DFT results

a-In–Ga–Zn–O with cation ratio In:Ga:Zn = 2:2:1, In atom (bonded to 5 O; 2.84 Å from the defect) at interstitial H (charge -1; as H on metal; nearest metals Zn at 1.6 Å, In at 2.1 Å, Ga at 2.7 Å, In at 2.8 Å and In at 3.3 Å)
functional: r²SCAN
remark: such values missed their lab check, which had only other elements; a learned potential made the glass; usually not the lowest form at this charge; includes a lasting rearrangement of the glass
C_Q (e²qQ/h) of ¹¹⁵In: -227 MHz
electric-field-gradient (EFG) asymmetry η: 0.68

SiF3CH3 adsorbed on Si-terminated CoSi2(111)
functional: rev-vdW-DF2
ZPE change on adsorption: 0.01 eV
adsorbate net charge from Bader charge analysis: -0.06 e
work function change upon adsorption at one adsorbate per 1.12 nm²: 0.06 eV
highest harmonic vibrational frequency of the adsorbate: 3036 cm^-1

iridium deposition via IrH(PF$_{3}$)$_{4}$(g) + 1/4 CH$_{3}$CH$_{2}$OH(g) → Ir(s) + 4 PF$_{3}$(g) + 1/2 CH$_{4}$(g) + 1/4 H$_{2}$O(g)
functional: RPBE//rev-vdW-DF2
remark: this method missed its lab check, putting depositions too far uphill
electronic contribution to the reaction energy: 1.24 eV
ΔG at 200 °C with each gas at 1 bar: -1.61 eV
ΔG at 300 °C with each gas at 1 bar: -2.16 eV
ΔG at 400 °C with each gas at 1 bar: -2.69 eV

indium zinc oxide (amorphous, 5 In per 1 Zn), In atom (bonded to 5 O; to 6 O without the defect; 2.44 Å from the defect) at interstitial H (charge -1; as a hydroxyl; nearest metals In at 2.4 Å, In at 2.7 Å, In at 2.7 Å, In at 2.7 Å and In at 2.8 Å)
functional: LAK on r²SCAN geometries
remark: such values missed their lab check, which had only other elements; a learned potential made the glass; it may ionize in a larger cell; metals trap two of the electrons, and in HSE06 such forms are almost never as stable as charge +1
C_Q (e²qQ/h) of ¹¹⁵In: -269 MHz

the reaction CHCCHCHCHC* → CHCCH* + CHCHC* on Rh(211)
functional: harmonic transition-state theory on optB88-vdW//rev-vdW-DF2
remark: the same calculation in rev-vdW-DF2 missed its lab check on barriers
200 °C forward rate constant, log10(k/s⁻¹): -1.1
300 °C forward rate constant, log10(k/s⁻¹): 1.5
400 °C forward rate constant, log10(k/s⁻¹): 3.3
base-10 logarithm of the per-site reverse rate constant in s⁻¹ at 300 °C and unit coverages: 1.6

ordered Mg$_{0.125}$Zn$_{0.875}$Se (F$\bar{4}$3m), point defect Ti$_{Mg}$, alloy with an ordered atomic arrangement
functional: DD-RSH-CAM
remark: this method missed its lab check on levels
0–0 transition energy for hole capture starting from charge state 0: 1.71 eV
Franck-Condon shift d$_{FC}$ for capture of a hole by a center of charge 0: 0.41 eV
average phonon energy for hole capture in charge state 0: 26 meV
lower bound on the electron–phonon coupling strength (Huang–Rhys S) for hole capture at defect charge 0: 16.0
classical NMP hole-capture barrier (initial charge state 0): 1.03 eV
emission peak energy for radiative hole capture in charge state 0: 1.30 eV

Cl-Si(100) (2×1, singly terminated dimer atoms) relative to a-HfO$_{2}$ at a surface OH coverage of 6.7 nm⁻², initial uptake of MoO2Cl2 after the inhibitor butanethiol (100 Pa; a layer with a one-molecule gap in each cell wherever it stays), P$_{prec}$ = 10 Pa
functional: transition-state theory on HSE06-D3(BJ)//r²SCAN+rVV10 (no better than guessing on published processes)
remark: r2SCAN+rVV10 missed its lab check on sticking probabilities; first steps on ideal surfaces, not a film's selectivity; one patch of a glass that a learned potential made; the limits are for a further step that takes 1 s or no time; this approach missed its lab check on selectivity
lower bound for the base-10 logarithm of the ratio of uptake rates on Cl-passivated Si versus HfO$_{2}$ at 250 °C: -13.7
lower bound for the base-10 logarithm of the ratio of uptake rates on Cl-passivated Si versus HfO$_{2}$ at 400 °C: -14.6
upper bound of log₁₀ of the uptake rate on chlorine-terminated silicon relative to HfO$_{2}$ at 250 °C: -7.4
upper bound of log₁₀ of the uptake rate on chlorine-terminated silicon relative to HfO$_{2}$ at 400 °C: -6.8

CH$_{4}$ adsorbate on a Si/Ti-terminated (131) slab of C54-type TiSi$_{2}$ (bulk axes a < b < c)
functional: optB88-vdW//rev-vdW-DF2
remark: the same calculation in rev-vdW-DF2 missed its lab check on binding energies
harmonic Gibbs free energy of adsorption at 10 Pa and 200 °C: 0.51 eV
harmonic Gibbs free energy of adsorption at 10 Pa and 300 °C: 0.70 eV
harmonic Gibbs free energy of adsorption at 10 Pa and 400 °C: 0.89 eV

reaction Al(N(CH3)2)(acac)* → Al(N(CH3)2)* + acac* on Al-terminated θ-CuAl2(001), acac: acetylacetonate
functional: r²SCAN+rVV10//rev-vdW-DF2
remark: the same calculation in rev-vdW-DF2 missed its lab check; DFT didn't follow the whole path
activation energy (E$_{a}$) relative to the adsorbed reactant state: 1.10 eV

β-Si$_{3}$N$_{4}$(0001) surface with 6.0 NH$_{2}$ groups and 6.0 NH groups per nm², etch step (*N)2(*NH)SiH + H2O(g) → (*N)2(*NH)Si(OH) + H2(g) (H2O replacing H), 1.50 nm² surface cell
functional: rev-vdW-DF2//r²SCAN+rVV10
remark: r2SCAN+rVV10 missed its lab check on barriers
activation energy E$_{a}$ with respect to the adsorbed reactant state: 2.04 eV
transition-state energy relative to the separated reactants: 1.49 eV
activation energy of the reverse reaction starting from the adsorbed products: 2.83 eV

V_O in amorphous In-Ga-Zn-O (In:Ga:Zn = 2:1:3 at. ratio), electron chemical potential at the CBM, ½O$_{2}$ as the reservoir
functional: HISS
remark: a learned potential made the glass; not checked against measurements
spread (σ) between samples of the formation energy at the lowest-energy site, charge state +2: 0.41 eV
spread (σ) between samples of the formation energy at the lowest-energy site, charge state 0: 0.12 eV

Si-Si bond-breaking attack of H$_{2}$F$_{3}$⁻(aq) on the Si(SiH$_{3}$)F$_{2}$-SiH$_{3}$ cluster model of silicon, microsolvated by 3 extra waters, 1 mol/L etchant, associative route
functional: ωB97M-V/SMD//B3LYP-D4
remark: this method missed its lab check; no saddle was found, so a constrained structure stands in for it
Gibbs energy of activation for TS1 measured from the separated reactants (Si-F formation and H transfer, 25 °C): 29.2 kJ/mol
free energy of the second transition state (Si–Si bond breaking) with respect to the isolated reactants at 25 °C: 60.6 kJ/mol

an isolated pair of neutral P and Pb atoms, lowest electronic state found, spin-unrestricted
functional: scalar-relativistic r²SCAN
total spin squared ⟨S²⟩ at an interatomic distance of 1.3 Å: 0.76
total spin squared ⟨S²⟩ at an interatomic distance of 1.4 Å: 0.76
total spin squared ⟨S²⟩ at an interatomic distance of 1.5 Å: 0.76
total spin squared ⟨S²⟩ at an interatomic distance of 1.6 Å: 0.76
total spin squared ⟨S²⟩ at an interatomic distance of 1.8 Å: 0.76
total spin squared ⟨S²⟩ at an interatomic distance of 2 Å: 0.76

electron-attachment-induced fragmentation of vapor-phase VBr$_{2}$ into VBr⁻ and neutral Br
functional: B2GP-PLYP-D3(BJ)//ωB97X-D3(BJ)
remark: not checked against measurements; a ground state's spin is unsure
0 K thermochemical limit for the reaction: 2.96 eV

AlAs, point defect H$_{i}$
functional: r²SCAN
minimum H–As interatomic distance in charge state +1: 1.56 Å
minimum H–Al interatomic distance in charge state -1: 1.84 Å

an isolated pair of neutral K and Lu atoms, lowest electronic state found, spin-unrestricted
functional: scalar-relativistic r²SCAN
total spin squared ⟨S²⟩ at an interatomic distance of 2.2 Å: 2.06
total spin squared ⟨S²⟩ at an interatomic distance of 2.4 Å: 2.09
total spin squared ⟨S²⟩ at an interatomic distance of 2.6 Å: 2.11
total spin squared ⟨S²⟩ at an interatomic distance of 2.8 Å: 2.12
total spin squared ⟨S²⟩ at an interatomic distance of 3 Å: 2.14
total spin squared ⟨S²⟩ at an interatomic distance of 3.25 Å: 2.14

RuCpEt(CO)2 adsorbed on bare θ-TaN(0001), ending in Ta, coverage 1.12 per nm², reacted: split into RuC7H5O2 (on Ta) and C2H5 (on Ta), 1 Ru-C bond opened
functional: r²SCAN+rVV10
remark: this method missed its lab check; the surface is metastable, as it has a lower form; other products may be lower
reactive chemisorption energy, gas-phase reference (negative = exothermic): -8.54 eV

h-BN-like Al$_{0.75}$Sc$_{0.25}$N with 8.33% Ga substitution on the cation sublattice, layers constrained to be planar, σ = 0, single SQS configuration, Al$_{32}$Sc$_{12}$Ga$_{4}$N$_{48}$
functional: r²SCAN+rVV10
CN_eff(Al): 4.6
mean bond distance of Al to its bonded neighbours: 1.968 Å
CN_eff(Ga): 4.4
mean bond distance of Ga to its bonded neighbours: 1.999 Å
CN_eff(Sc): 4.9
mean bond distance of Sc to its bonded neighbours: 2.106 Å

ordered Sc$_{0.125}$Al$_{0.875}$N (Cm), point defect In$_{Al}$, ordered alloy, Wyckoff position 2a, coordinated by 4 N at an average distance of 1.91 Å
functional: r²SCAN
remark: this charge state isn't settled
minimum In–N interatomic distance in charge state +1: 2.09 Å
off-centre displacement of the In atom at charge +1: 0.06 Å

the reaction Al(C2H5)2* + Ta(CH3)3Cl2* → Al(C2H5)2Cl* + Ta(CH3)3Cl* on Al-terminated Al3Ta(110)
functional: r²SCAN+rVV10//rev-vdW-DF2
remark: this method puts whole depositions too far uphill; an adsorbed state has a lower form, perhaps behind a barrier
ΔE of reaction with adsorbates at infinite separation: -2.41 eV

electron-attachment-induced fragmentation of vapor-phase SiF$_{2}$I into SiFI⁻ and neutral F
functional: CCSD(T)//ωB97X-D3(BJ)
remark: not checked against measurements
0 K thermochemical limit for the reaction: 3.51 eV

clean Pt(111), dicarbonyl(cyclopentadienyl)(ethyl)ruthenium adsorbed, 1.07 nm² supercell
functional: optB88-vdW//r²SCAN+rVV10
remark: not checked against measurements; its electronic state is in doubt
adsorption energy for molecular (undissociated) adsorption, negative if favourable: -2.18 eV

hydroxylated tetragonal SrTiO3(001), SrO-ended, with 3.3 OH that bridge two Sr and 3.3 lattice OH per nm², band of the bend of OH bonded to two Sr and Ti (the higher in wavenumber of 2 such; 4 modes per cell), cell area 1.2 nm²
functional: GGA-PBEsol
remark: such values missed their lab check in r2SCAN+rVV10; the real surface's full reconstruction is left out
intensity-weighted average harmonic wavenumber: 1227 cm^-1

SiO$_{2}$/Si(110) stack, Si atom (bonded to 1 H at 1.70 Å and 4 Si at 2.33 to 2.54 Å; bonded to the added H; 6.8 Å into the Si from the interface) at interstitial H (charge -1; 8.2 Å into the Si from the interface) in a stack
functional: PBEsol ΔSCF on HSE06 geometries
remark: atoms' shifts narrowly missed their lab check; one small model of the interface; the frozen core made Si's shifts 12% too large in test molecules
Si 2p chemical shift relative to the same atom in the absence of the defect: -0.43 eV
Si 2p binding-energy shift excluding final-state screening, vs. the same atom with no defect: -0.45 eV
final-state (screening) contribution to the Si 2p binding energy shift relative to the same atom in the defect-free structure: 0.02 eV

the gas-phase reaction Ni(PMe3)4 → Ni(PMe3)3 + PMe3
functional: a collision-limit estimate on PBE0-D3(BJ)
remark: not checked against measurements
maximum possible log10 k∞ at 200 °C, k∞ in s⁻¹: 5.4
maximum possible log10 k∞ at 300 °C, k∞ in s⁻¹: 8.3
maximum possible log10 k∞ at 400 °C, k∞ in s⁻¹: 10.3

a-SiN:H with 20 at.% H (Si$_{44}$N$_{62}$H$_{26}$ model), reaction Si-N + H2 → Si-H + H-N of one molecule with one Si-N bond, transition state at one 1.88 Å bond chosen for its low TS energy, attacked Si coordinated by 4 N, leaving N by 3 Si at 119° and 129° to that bond
functional: r²SCAN+rVV10
remark: the glass is a bond-switching model
imag. freq. (rest of host fixed): 320 cm^-1
separation between the Si under attack and the departing N: 2.64 Å
Si(attacked)–H(attacking, from the molecule) distance: 1.87 Å
distance between the attacking H of the molecule and the transferred H: 0.81 Å
distance d(N–H) between the leaving and transferred atoms: 1.81 Å

Si$_{0.5}$Ge$_{0.5}$(100)-(2×1), with one H on each dimer atom, etch step (*Ge)2(*GeH)SiH + H2O(g) → (*Ge)2SiH(OH) + *GeH2 (H2O breaking the Si-Ge dimer bond), one Si at the site coordinated before the step to H at 1.49 Å and Ge at 2.38, 2.39 and 2.44 Å, 1.22 nm² simulation cell
functional: r²SCAN+rVV10
remark: one random arrangement of the alloy
d(Si–O) of the new bond in the product: 1.65 Å
d(Ge–H) of the new bond in the product: 1.53 Å

gas-phase dissociative ionization e⁻ + ZnMe2(NCMe) → ZnMe(NCMe) + CH3⁺ + 2 e⁻, NCMe: acetonitrile
functional: PBE0-D3(BJ)//ωB97X-D3(BJ)
remark: not checked against measurements
0 K thermochemical limit for the reaction: 12.90 eV

elementary step Al(CH$_{3}$)* → Al* + CH$_{3}$* on the (10$\bar{1}$1) surface of ruthenium
functional: rev-vdW-DF2
remark: this method puts whole depositions too far uphill
ΔE of reaction with adsorbates at infinite separation: -0.19 eV

gaseous GaEt3(SMe2)
functional: PBE0-D3(BJ)
permanent dipole moment: 3.38 D
E$_{HOMO}$: -6.32 eV
calculated E$_{gap}$ (HOMO-LUMO): 5.97 eV
zero-point vibrational energy: 713.0 kJ/mol
S°_298: 560 J/(mol K)
calculated harmonic wavenumber of the strongest IR absorption band: 3019 cm^-1

substitutional Mg on the Rh site 3.3 Å below the Si-terminated (011) surface of MnP-type RhSi, crystal axes b, a, c in order of increasing length
functional: RPBE on rescaled rev-vdW-DF2 geometries
remark: the same calculation in rev-vdW-DF2 missed its lab check on pure metals
Mg_Rh defect formation energy with chemical potentials from solid Mg and solid Rh: 1.73 eV

free-standing (211) slab of antipolar orthorhombic (Pbca) HfO$_{2}$ with 5 cation layers, indexed using lattice parameters 10.0, 5.2 and 5.0 Å, applied biaxial strain of -1.5%, nothing adsorbed
functional: PBEsol on r²SCAN+rVV10 geometries
remark: not checked against measurements
surface formation energy (mean of both faces, relative to the equally strained crystal): 1.22 J/m²
energy above the unstrained bulk P21/c phase: 392.6 meV per cation
excess energy of the equally strained parent bulk over the zero-strain bulk monoclinic polymorph (P21/c): 63.4 meV per cation
magnitude of the vacuum-level step across the film: 0.00 eV